Relaxed structures from a DFT study of Pd on Ge's site at the 30° Shockley partial in Ge (Fd-3m)

They can include metastable forms and reference structures, such as a clean host or a free molecule. Learned potentials proposed many of the starting structures, and made any amorphous part.

The defect in the perfect supercell (Ge575Pd, charge +2), relaxed in r2SCAN:
576
Lattice="20.8635 -19.6703 0 20.8635 19.6703 0 0 0 16.0607" pbc="T T T"
Ge 20.864 -17.209 0.001
Ge 23.183 -16.391 0
Ge 16.228 -13.93 0
Ge 23.181 -13.933 0
Ge 18.547 -13.113 0
Ge 25.501 -13.115 0
Ge 11.591 -10.654 0
Ge 18.545 -10.654 -0.001
Ge 25.496 -10.657 -0.001
Ge 13.909 -9.835 0
Ge 20.864 -9.834 0
Ge 27.82 -9.836 0
Ge 13.909 -7.376 0
Ge 20.863 -7.375 -0.001
Ge 9.272 -6.557 0
Ge 16.227 -6.556 0
Ge 23.182 -6.554 -0.001
Ge 9.272 -4.098 0
Ge 16.227 -4.098 0
Ge 23.18 -4.096 -0.001
Ge 30.133 -4.093 0
Ge 37.094 -4.094 0.002
Ge 4.638 -3.277 0
Ge 11.59 -3.28 -0.001
Ge 18.544 -3.278 -0.001
Ge 25.497 -3.276 -0.002
Ge 32.45 -3.277 0.006
Ge 4.636 -0.819 0.001
Ge 11.59 -0.821 0
Ge 18.545 -0.819 -0.001
Ge 25.498 -0.818 -0.001
Ge 39.411 -0.815 0.002
Ge 0.004 0.003 0
Ge 6.955 -0.001 0
Ge 13.908 -0.003 -0.001
Ge 20.862 0 -0.001
Ge 27.815 0.002 -0.001
Ge 34.775 0.003 0.004
Ge 6.954 2.458 0
Ge 13.908 2.457 0
Ge 20.863 2.459 0
Ge 27.816 2.46 0
Ge 34.774 2.466 0.001
Ge 9.272 3.275 -0.001
Ge 16.226 3.274 0
Ge 23.181 3.279 0
Ge 30.134 3.278 0.001
Ge 37.093 3.28 0.001
Ge 9.271 5.735 0
Ge 16.23 5.734 0.001
Ge 23.182 5.737 0.001
Ge 30.137 5.739 0
Ge 18.547 6.554 0.001
Ge 25.499 6.557 0
Ge 32.454 6.557 0.001
Ge 18.549 9.013 -0.001
Ge 25.5 9.015 0.001
Ge 20.866 9.835 0.001
Ge 27.818 9.834 0
Ge 20.866 12.293 0.002
Ge 27.818 12.293 0.001
Ge 23.184 13.116 0.001
Ge 23.182 15.573 0.001
Ge 18.552 16.397 0.001
Ge 19.706 -16.39 2.009
Ge 19.705 -13.932 2.008
Ge 26.658 -13.935 2.008
Ge 15.069 -13.113 2.008
Ge 22.024 -13.113 2.008
Ge 15.069 -10.653 2.007
Ge 22.022 -10.655 2.006
Ge 28.978 -10.658 2.008
Ge 10.432 -9.836 2.008
Ge 17.387 -9.834 2.008
Ge 24.342 -9.835 2.008
Ge 10.431 -7.377 2.008
Ge 17.387 -7.376 2.007
Ge 24.345 -7.378 2.002
Ge 31.297 -7.377 2.003
Ge 12.75 -6.557 2.007
Ge 19.705 -6.554 2.007
Ge 26.666 -6.552 2.006
Ge 33.612 -6.553 1.989
Ge 5.795 -4.098 2.008
Ge 12.749 -4.098 2.007
Ge 19.704 -4.096 2.007
Ge 26.657 -4.097 2.006
Ge 33.614 -4.095 2.009
Ge 8.114 -3.278 2.007
Ge 15.067 -3.279 2.007
Ge 22.021 -3.276 2.006
Ge 28.973 -3.275 2.011
Ge 35.932 -3.276 2.009
Ge 1.159 -0.818 2.009
Ge 8.113 -0.82 2.008
Ge 15.067 -0.82 2.007
Ge 22.021 -0.818 2.007
Ge 28.976 -0.817 2.006
Ge 35.935 -0.817 2.011
Ge 3.478 0.001 2.008
Ge 10.431 -0.001 2.007
Ge 17.384 -0.001 2.007
Ge 24.339 0.002 2.007
Ge 31.292 -0.001 2.013
Ge 38.252 0.003 2.009
Ge 3.477 2.459 2.008
Ge 10.43 2.458 2.008
Ge 17.386 2.459 2.007
Ge 24.34 2.46 2.008
Ge 31.298 2.462 2.006
Ge 38.252 2.462 2.009
Ge 5.795 3.277 2.008
Ge 12.748 3.274 2.006
Ge 19.704 3.277 2.007
Ge 26.657 3.279 2.008
Ge 33.614 3.279 2.01
Ge 12.748 5.735 2.008
Ge 19.706 5.736 2.008
Ge 26.658 5.737 2.008
Ge 33.615 5.74 2.007
Ge 8.112 6.554 2.007
Ge 15.063 6.554 2.002
Ge 22.023 6.556 2.009
Ge 28.976 6.556 2.008
Ge 15.074 9.019 2.013
Ge 22.024 9.014 2.008
Ge 28.978 9.015 2.008
Ge 10.432 9.835 2.005
Ge 17.389 9.834 2.006
Ge 24.341 9.836 2.008
Ge 17.388 12.288 2.018
Ge 24.34 12.293 2.009
Ge 19.707 13.12 2.005
Ge 26.659 13.114 2.008
Ge 19.706 15.575 2.01
Ge 22.026 16.395 2.008
Ge 20.864 -17.21 4.016
Ge 23.182 -16.391 4.016
Ge 16.229 -13.931 4.016
Ge 23.181 -13.934 4.015
Ge 18.547 -13.112 4.015
Ge 25.499 -13.115 4.015
Ge 11.592 -10.654 4.015
Ge 18.546 -10.654 4.015
Ge 25.5 -10.657 4.014
Ge 13.91 -9.835 4.015
Ge 20.864 -9.834 4.015
Ge 27.817 -9.837 4.014
Ge 13.91 -7.376 4.015
Ge 20.867 -7.376 4.012
Ge 27.82 -7.379 4.013
Ge 9.271 -6.557 4.016
Ge 16.228 -6.556 4.015
Ge 23.186 -6.554 4.013
Ge 30.135 -6.554 4.013
Ge 9.271 -4.099 4.015
Ge 16.227 -4.097 4.015
Ge 23.181 -4.098 4.013
Ge 30.137 -4.097 4.014
Ge 37.093 -4.093 4.017
Ge 4.637 -3.277 4.015
Ge 11.59 -3.279 4.015
Ge 18.544 -3.277 4.015
Ge 25.498 -3.276 4.014
Ge 32.452 -3.276 4.019
Ge 4.635 -0.819 4.016
Ge 11.589 -0.82 4.015
Ge 18.544 -0.817 4.015
Ge 25.499 -0.819 4.014
Ge 32.457 -0.817 4.016
Ge 39.411 -0.816 4.017
Ge 0.001 0.003 4.016
Ge 6.954 -0.001 4.015
Ge 13.907 -0.002 4.014
Ge 20.862 0.001 4.015
Ge 27.816 0.001 4.015
Ge 34.774 0.003 4.017
Ge 6.953 2.457 4.015
Ge 13.907 2.458 4.015
Ge 20.863 2.459 4.015
Ge 27.818 2.46 4.015
Ge 34.775 2.461 4.016
Ge 9.271 3.276 4.015
Ge 16.223 3.278 4.012
Ge 23.18 3.279 4.015
Ge 30.136 3.277 4.016
Ge 37.092 3.281 4.016
Ge 9.271 5.734 4.015
Ge 16.227 5.74 4.015
Ge 23.181 5.737 4.016
Ge 30.138 5.737 4.015
Ge 11.588 6.554 4.014
Ge 18.544 6.555 4.015
Ge 25.499 6.557 4.016
Ge 32.456 6.557 4.016
Ge 11.588 9.012 4.013
Ge 18.549 9.013 4.018
Ge 25.5 9.015 4.016
Ge 13.905 9.834 4.014
Ge 20.865 9.837 4.015
Ge 27.818 9.834 4.016
Ge 13.919 12.288 4.015
Ge 20.861 12.293 4.018
Ge 27.816 12.292 4.016
Ge 16.228 13.119 4.017
Ge 23.181 13.117 4.014
Ge 23.181 15.574 4.017
Ge 18.547 16.396 4.017
Ge 19.705 -16.39 6.023
Ge 19.705 -13.932 6.022
Ge 26.658 -13.935 6.022
Ge 15.07 -13.112 6.023
Ge 22.023 -13.113 6.022
Ge 15.07 -10.654 6.023
Ge 22.023 -10.655 6.021
Ge 28.976 -10.657 6.021
Ge 10.432 -9.836 6.022
Ge 17.388 -9.834 6.022
Ge 24.341 -9.836 6.021
Ge 10.431 -7.377 6.023
Ge 17.389 -7.376 6.022
Ge 24.342 -7.379 6.021
Ge 31.295 -7.379 6.019
Ge 12.75 -6.557 6.022
Ge 19.708 -6.554 6.021
Ge 26.659 -6.555 6.019
Ge 33.606 -6.552 6.023
Ge 5.794 -4.098 6.023
Ge 12.749 -4.098 6.022
Ge 19.704 -4.097 6.021
Ge 26.658 -4.098 6.021
Ge 33.616 -4.097 6.024
Ge 8.113 -3.279 6.023
Ge 15.067 -3.279 6.022
Ge 22.022 -3.277 6.021
Ge 28.975 -3.276 6.021
Ge 35.933 -3.276 6.024
Ge 1.16 -0.817 6.023
Ge 8.112 -0.821 6.023
Ge 15.066 -0.82 6.022
Ge 22.022 -0.819 6.021
Ge 28.977 -0.818 6.022
Ge 35.934 -0.817 6.024
Ge 3.478 0.001 6.023
Ge 10.43 -0.002 6.022
Ge 17.383 0.001 6.022
Ge 24.34 0.001 6.021
Ge 31.294 0.001 6.023
Ge 38.251 0.002 6.024
Ge 3.477 2.459 6.023
Ge 10.43 2.456 6.022
Ge 17.385 2.463 6.022
Ge 24.341 2.459 6.022
Ge 31.298 2.46 6.023
Ge 38.251 2.461 6.023
Ge 5.795 3.278 6.022
Ge 12.747 3.275 6.022
Ge 19.703 3.278 6.023
Ge 26.658 3.279 6.022
Ge 33.615 3.28 6.023
Ge 12.747 5.734 6.022
Ge 19.704 5.737 6.024
Ge 26.659 5.737 6.023
Ge 33.616 5.738 6.023
Ge 8.112 6.555 6.022
Ge 15.064 6.554 6.022
Ge 22.022 6.557 6.024
Ge 28.978 6.553 6.023
Ge 15.071 9.013 6.022
Ge 22.023 9.015 6.024
Ge 28.979 9.013 6.023
Ge 10.43 9.833 6.021
Ge 17.386 9.835 6.024
Ge 24.34 9.836 6.024
Ge 17.389 12.292 6.026
Ge 24.335 12.293 6.024
Ge 19.705 13.119 6.025
Ge 26.655 13.114 6.023
Ge 19.706 15.576 6.024
Ge 22.024 16.395 6.024
Ge 20.864 -17.21 8.03
Ge 23.182 -16.391 8.03
Ge 16.229 -13.931 8.03
Ge 23.181 -13.934 8.029
Ge 18.547 -13.112 8.03
Ge 25.499 -13.115 8.029
Ge 11.592 -10.654 8.031
Ge 18.546 -10.654 8.03
Ge 25.499 -10.657 8.028
Ge 13.91 -9.835 8.03
Ge 20.865 -9.834 8.029
Ge 27.817 -9.838 8.028
Ge 13.91 -7.377 8.03
Ge 20.865 -7.377 8.03
Ge 27.817 -7.38 8.027
Ge 9.271 -6.557 8.03
Ge 16.228 -6.556 8.029
Ge 23.185 -6.554 8.027
Ge 30.133 -6.554 8.023
Ge 9.271 -4.099 8.03
Ge 16.227 -4.097 8.03
Ge 23.181 -4.098 8.029
Ge 30.136 -4.098 8.029
Ge 37.092 -4.093 8.033
Ge 4.637 -3.277 8.031
Ge 11.59 -3.28 8.03
Ge 18.544 -3.277 8.029
Ge 25.498 -3.276 8.027
Ge 32.451 -3.277 8.03
Ge 4.636 -0.82 8.03
Ge 11.589 -0.821 8.03
Ge 18.545 -0.817 8.029
Ge 25.499 -0.819 8.029
Ge 32.457 -0.819 8.031
Ge 39.41 -0.817 8.031
Ge 0.001 0.002 8.031
Ge 6.954 -0.001 8.03
Ge 13.907 -0.003 8.03
Ge 20.863 0 8.029
Ge 27.816 0.002 8.028
Ge 34.774 0.002 8.031
Ge 6.953 2.457 8.03
Ge 13.907 2.457 8.03
Ge 20.864 2.459 8.03
Ge 27.818 2.46 8.03
Ge 34.775 2.461 8.03
Ge 9.271 3.276 8.029
Ge 16.223 3.277 8.031
Ge 23.181 3.278 8.029
Ge 30.136 3.275 8.03
Ge 37.092 3.28 8.03
Ge 9.271 5.734 8.029
Ge 16.227 5.739 8.03
Ge 23.182 5.736 8.03
Ge 30.138 5.736 8.032
Ge 11.588 6.553 8.029
Ge 18.544 6.555 8.032
Ge 25.5 6.557 8.03
Ge 32.455 6.557 8.03
Ge 11.587 9.011 8.029
Ge 18.548 9.014 8.03
Ge 25.5 9.014 8.031
Ge 13.904 9.832 8.03
Ge 20.864 9.836 8.033
Ge 27.818 9.834 8.03
Ge 13.917 12.287 8.032
Ge 20.858 12.292 8.034
Ge 27.816 12.292 8.03
Ge 16.226 13.118 8.034
Ge 23.178 13.117 8.034
Ge 23.181 15.574 8.031
Ge 18.547 16.395 8.032
Ge 19.706 -16.39 10.038
Ge 19.706 -13.932 10.037
Ge 26.658 -13.935 10.036
Ge 15.069 -13.114 10.037
Ge 22.024 -13.113 10.037
Ge 15.069 -10.654 10.038
Ge 22.022 -10.655 10.037
Ge 28.977 -10.659 10.034
Ge 10.432 -9.836 10.037
Ge 17.387 -9.835 10.037
Ge 24.342 -9.835 10.035
Ge 10.431 -7.377 10.038
Ge 17.386 -7.376 10.037
Ge 24.341 -7.379 10.038
Ge 31.292 -7.378 10.032
Ge 12.749 -6.557 10.037
Ge 19.705 -6.555 10.036
Ge 26.662 -6.553 10.031
Ge 5.795 -4.099 10.038
Ge 12.749 -4.098 10.037
Ge 19.703 -4.096 10.037
Ge 26.656 -4.097 10.036
Ge 33.613 -4.098 10.042
Ge 8.113 -3.279 10.038
Ge 15.067 -3.279 10.037
Ge 22.021 -3.277 10.036
Ge 28.972 -3.274 10.031
Ge 35.931 -3.278 10.041
Ge 1.159 -0.818 10.038
Ge 8.113 -0.82 10.037
Ge 15.067 -0.82 10.037
Ge 22.022 -0.819 10.037
Ge 28.975 -0.816 10.037
Ge 35.934 -0.818 10.037
Ge 3.478 0.001 10.038
Ge 10.431 -0.003 10.038
Ge 17.384 -0.001 10.037
Ge 24.339 0.001 10.037
Ge 31.293 -0.004 10.035
Ge 38.252 0.003 10.038
Ge 3.477 2.459 10.037
Ge 10.43 2.457 10.037
Ge 17.387 2.459 10.037
Ge 24.34 2.459 10.037
Ge 31.298 2.46 10.041
Ge 38.252 2.461 10.037
Ge 5.795 3.277 10.037
Ge 12.748 3.273 10.038
Ge 19.704 3.277 10.037
Ge 26.657 3.279 10.037
Ge 33.614 3.279 10.036
Ge 12.748 5.733 10.036
Ge 19.706 5.736 10.039
Ge 26.659 5.737 10.038
Ge 33.614 5.739 10.038
Ge 8.112 6.553 10.036
Ge 15.063 6.55 10.042
Ge 22.023 6.556 10.037
Ge 28.977 6.556 10.038
Ge 15.074 9.014 10.029
Ge 22.024 9.014 10.039
Ge 28.978 9.015 10.038
Ge 10.43 9.833 10.037
Ge 17.387 9.833 10.042
Ge 24.341 9.835 10.038
Ge 17.379 12.287 10.037
Ge 24.34 12.292 10.038
Ge 19.701 13.118 10.046
Ge 26.658 13.114 10.038
Ge 19.705 15.574 10.039
Ge 22.025 16.395 10.04
Ge 33.606 -6.556 10.056
Ge 20.864 -17.21 12.046
Ge 23.184 -16.392 12.045
Ge 16.228 -13.931 12.046
Ge 23.181 -13.933 12.045
Ge 18.547 -13.113 12.045
Ge 25.501 -13.115 12.044
Ge 11.591 -10.654 12.046
Ge 18.545 -10.654 12.045
Ge 25.495 -10.657 12.044
Ge 13.909 -9.835 12.045
Ge 20.864 -9.834 12.044
Ge 27.819 -9.837 12.041
Ge 13.909 -7.376 12.045
Ge 20.863 -7.376 12.044
Ge 27.809 -7.383 12.048
Ge 9.272 -6.557 12.045
Ge 16.227 -6.557 12.045
Ge 23.182 -6.555 12.043
Ge 30.139 -6.55 12.037
Ge 9.272 -4.098 12.045
Ge 16.226 -4.098 12.045
Ge 23.18 -4.097 12.044
Ge 30.132 -4.093 12.042
Ge 37.089 -4.097 12.049
Ge 4.638 -3.278 12.046
Ge 11.59 -3.28 12.045
Ge 18.544 -3.278 12.044
Ge 25.497 -3.276 12.044
Ge 32.452 -3.286 12.049
Ge 4.636 -0.82 12.045
Ge 11.59 -0.821 12.045
Ge 18.545 -0.819 12.045
Ge 25.498 -0.818 12.044
Ge 39.41 -0.817 12.046
Ge 0.003 0.002 12.046
Ge 6.955 -0.002 12.045
Ge 13.908 -0.003 12.045
Ge 20.862 0 12.044
Ge 27.815 0.002 12.044
Ge 34.774 0.001 12.044
Ge 6.953 2.457 12.044
Ge 13.908 2.457 12.045
Ge 20.864 2.458 12.045
Ge 27.816 2.46 12.045
Ge 34.773 2.465 12.046
Ge 9.271 3.273 12.045
Ge 16.226 3.274 12.045
Ge 23.181 3.279 12.045
Ge 30.134 3.278 12.045
Ge 37.093 3.279 12.045
Ge 9.27 5.733 12.043
Ge 16.23 5.734 12.045
Ge 23.182 5.737 12.046
Ge 30.137 5.739 12.046
Ge 11.588 6.545 12.045
Ge 18.547 6.554 12.046
Ge 25.499 6.557 12.045
Ge 32.454 6.556 12.045
Ge 11.589 9.007 12.043
Ge 18.549 9.012 12.048
Ge 25.5 9.015 12.046
Ge 20.866 9.835 12.046
Ge 27.818 9.834 12.045
Ge 20.866 12.292 12.046
Ge 27.817 12.293 12.046
Ge 23.184 13.116 12.046
Ge 23.183 15.573 12.046
Ge 18.549 16.395 12.048
Ge 32.457 -0.81 12.052
Ge 13.905 9.821 12.053
Ge 13.889 12.284 12.087
Ge 16.216 13.116 12.063
Ge 31.33 -7.359 14.036
Ge 10.444 9.841 14.05
Ge 19.706 -16.393 14.053
Ge 19.703 -13.933 14.053
Ge 26.659 -13.93 14.052
Ge 15.069 -13.113 14.053
Ge 22.023 -13.114 14.053
Ge 15.068 -10.653 14.053
Ge 22.02 -10.655 14.052
Ge 28.971 -10.65 14.051
Ge 10.431 -9.836 14.053
Ge 17.387 -9.835 14.053
Ge 24.341 -9.835 14.052
Ge 10.431 -7.377 14.053
Ge 17.386 -7.376 14.052
Ge 24.337 -7.378 14.052
Ge 12.749 -6.557 14.053
Ge 19.704 -6.555 14.052
Ge 26.658 -6.553 14.051
Pd 33.614 -6.548 14.057
Ge 5.796 -4.098 14.053
Ge 12.749 -4.098 14.053
Ge 19.703 -4.097 14.052
Ge 26.656 -4.094 14.052
Ge 33.602 -4.123 14.063
Ge 8.114 -3.279 14.053
Ge 15.067 -3.28 14.053
Ge 22.021 -3.277 14.052
Ge 28.974 -3.276 14.052
Ge 35.925 -3.288 14.057
Ge 1.16 -0.817 14.054
Ge 8.113 -0.82 14.053
Ge 15.067 -0.82 14.053
Ge 22.021 -0.819 14.052
Ge 28.973 -0.817 14.052
Ge 35.925 -0.811 14.055
Ge 3.48 0.002 14.053
Ge 10.431 -0.003 14.053
Ge 17.385 -0.001 14.052
Ge 24.339 0.001 14.052
Ge 31.291 0.001 14.054
Ge 38.253 -0.003 14.054
Ge 3.478 2.461 14.053
Ge 10.43 2.457 14.053
Ge 17.387 2.459 14.053
Ge 24.34 2.459 14.053
Ge 31.295 2.465 14.054
Ge 38.247 2.461 14.054
Ge 5.799 3.279 14.053
Ge 12.749 3.273 14.053
Ge 19.704 3.277 14.053
Ge 26.657 3.28 14.053
Ge 33.614 3.279 14.054
Ge 12.75 5.734 14.052
Ge 19.706 5.735 14.054
Ge 26.658 5.737 14.054
Ge 33.614 5.741 14.053
Ge 15.068 6.545 14.053
Ge 8.12 6.555 14.052
Ge 22.023 6.556 14.054
Ge 28.976 6.556 14.053
Ge 15.073 9.007 14.053
Ge 22.025 9.014 14.054
Ge 28.977 9.015 14.053
Ge 17.388 9.833 14.054
Ge 24.342 9.835 14.053
Ge 17.394 12.292 14.055
Ge 24.341 12.293 14.054
Ge 19.713 13.117 14.054
Ge 26.659 13.114 14.053
Ge 19.706 15.574 14.054
Ge 22.027 16.395 14.054
Ge 13.907 9.835 16.05
Ge 13.91 12.302 16.023
Ge 27.819 -7.381 16.05
Ge 30.153 -6.55 16.053
Ge 32.457 -0.804 16.058
Ge 11.59 6.55 16.059
Ge 11.591 9.014 16.059
Ge 16.234 13.12 16.055
